Computed values

## SnVS3Se in P3m1
LAK results
magnetization M: 0.2 μB per atom

## ScRhCuSi2 in I-4m2
HSE results
calculated electronic band gap: 0.0 eV

## silver zinc lead sulfide Ag2ZnPbS4 in I-4, -1.5% biaxial strain in the (001) plane
r²SCAN results
remark: without LO-TO splitting
maximum zone-center phonon frequency (no LO-TO splitting): 299 cm⁻¹

## Ga2Te3 (gallium(III) telluride) in Cc
PET-OMAD-S (machine-learned potential) results
GH: 19.46 GPa
Young's modulus (Voigt–Reuss–Hill average): 47.02 GPa
Voigt-Reuss-Hill Poisson ratio ν_VRH: 0.208
polycrystalline longitudinal elastic wave velocity vl: 3.047 km/s
isotropic aggregate VS: 1.850 km/s
θD^el: 194.8 K
measured: Ga2Te3 (zinc-blende, F-43m): Debye temperature = 245 K (polycrystal, from elastic constants, sound velocities)

## Nb-Pd compound NbPd2 in Immm, -3% biaxial strain in the (100) plane
optB88-vdW results
average DOS within approximately ±0.2 eV of the Fermi level: 0.609 states/eV per atom
Fermi-surface average of vF: 4.934 10⁵ m/s

## Ag2HgGeS3Te in Cm
r²SCAN0 results
volume: 25 Å^3/atom

## mercury zinc sulfide HgZn4S5 in I-4, +1.6% biaxial strain in the (001) plane, other dimensions held
Stillinger-Weber (force field) results
elastic strain energy: 5.495 meV atom⁻¹
mean biaxial stress (tension positive): 2.537 GPa

## calcium aluminum carbide Ca6Al2C in C2/m
HSE results
average DOS within approximately ±0.2 eV of the Fermi level: 0.885 states/eV per atom

## yttrium scandium oxide Y3Sc5O4 in C2
TM results
calculated electronic band gap: 0.0 eV

## YSc5WO12 in P1, +2% biaxial strain in the (001) plane
HSE results
calculated electronic band gap: 4.6 eV

## TiCu2Al in F-43m
LAK results
E_form: -0.1 eV/atom

## Ta-Au-Pt-Pd compound TaAuPtPd in I-4m2
r²SCAN+SOC results
volume: 16 Å^3/atom

## lanthanum yttrium palladium oxide LaYPd2O5 in Pm
r²SCAN results
electron effective mass: 1.40 m_e

## Mg3AgGa2Al3 in P-62m
SevenNet-0 (machine-learned potential) results
E_form: -0.1 eV/atom

## silver strontium phosphide Ag4SrP2 in R-3m
HSE results
remark: without LO-TO splitting
maximum zone-center phonon frequency (no LO-TO splitting): 236 cm⁻¹

## potassium thallium vanadium selenide K2TlVSe4 in I-42m
HSE results
remark: without LO-TO splitting
maximum zone-center phonon frequency (no LO-TO splitting): 381 cm⁻¹